Computed values

GLLB-SC run on matlockite-type BaFCl [P4/nmm, no. 129] finished: mean electron effective mass = 0.57 electron masses
PBEsol run on ε-Lu₂S₃ (remark: doubtful) finished: mean electron effective mass = 0.84 electron masses
PBE run on Hf4TiO10 [C2/m] (remark: doubtful) finished: mean electron effective mass = 2.66 electron masses
PBEsol run on cubic HfO2 [Fm-3m], at 6 GPa finished: mean electron effective mass = 0.80 electron masses
PBEsol run on GdLaO₃ [P3m1, no. 156] (remark: doubtful) finished: mean electron effective mass = 5.39 electron masses
PBE run on MgZnSiGeO₆ [R3, no. 146], +1% uniaxial strain along [0001] finished: mean electron effective mass = 0.32 electron masses
r²SCAN run on Sc₂GeTiO₇ [Cm, no. 8] (remark: doubtful) finished: mean electron effective mass = 3.11 electron masses
GFN1-xTB (tight binding) run on zinc-blende Si₀.₅Ge₀.₅, +2% uniaxial strain along [111] finished: mean electron effective mass = 0.31 electron masses